First-principles data

PET-MAD-S 1.6 (machine-learned potential) predicts that In2Ga2PAs3 (Cmm2) (P1 order with 67% unlike pairs) has a configurational energy (Cmm2 ordering taken as zero) of 0.047 meV per atom.
DFT (r2SCAN) predicts that V2MoO8 (P1) (chemically ordered, Cm) (remark: doubtful: a label or description may not fit the structure that was computed) has a configurational energy (Cmm2 ordering taken as zero) of 14.78 meV per atom.
PET-OMAD-S (machine-learned potential) gives Ga2In2P3As (Cc) a configurational energy (Cmm2 ordering taken as zero) of 5.972 meV per atom.
SCAN+rVV10 gives Cu3VSe2Te2 (R3m) (remark: doubtful: it includes the strain energy of another functional's geometry) a configurational energy (Cmm2 ordering taken as zero) of 2.688 meV per atom.